Computed values

amorphous InGaZnO₄ cooled from the melt at 270 K/ps, In atom (bonded to 6 O; 3.84 Å from the defect) at an O vacancy holding two H (charge +2; as one H on metal and a hydroxyl; the missing O was bonded to 2 In, 1 Ga and 1 Zn; nearest metals Ga at 1.7 Å, Zn at 2.2 Å, In at 2.3 Å, In at 2.3 Å and In at 3.7 Å) by LAK on r²SCAN geometries (remark: such values missed their lab check, which had only other elements; a learned potential made the glass; the sign means little, as η is near 1) -> nuclear quadrupole interaction constant C_Q(¹¹⁵In) -154 MHz
ClHLu in R3̄m, after r2SCAN structural relaxation by r²SCAN with spin–orbit coupling (remark: without dispersion, so weakly bound layers or chains may lie too far apart) -> (ρ₀λ)_a, constant mean free path 55.5 ×10⁻¹⁶ Ω m², product of bulk resistivity and electron mean free path for current along c, with constant mean free path 1320 ×10⁻¹⁶ Ω m², resistivity times electron mean free path (same λ for all states, from the directional mean of the conductivity) 81.6 ×10⁻¹⁶ Ω m²
gaseous tert-butylhydrazine (tBuNHNH2), C atom (bonded to N and 3 C), gas phase, single molecule by PBEsol ΔSCF on r²SCAN+rVV10 geometries -> C 1s ionization potential (IP, relative to vacuum, aligned to one experimental line) 291.35 eV, C 1s XPS peak shift in binding energy, referenced to C with 4 bonded H neighbours in CH₄ vapour 0.51 eV
Si(100)-(2×1), with one H on each dimer atom, C atom (in C2H6Ga; bonded to 3 H and Ga; one of 2 alike) of the adsorbed product of the step Si-H* + GaMe3 → Si-GaMe2* + CH4, coverage 0.85 per nm² by r²SCAN ΔSCF on r²SCAN+rVV10 geometries (remark: its lab check passed, but had no case like this; the product may have lower forms) -> EB(C 1s) (adsorbate-free surface E_vac = 0, calibrated to one experimental line) 288.57 eV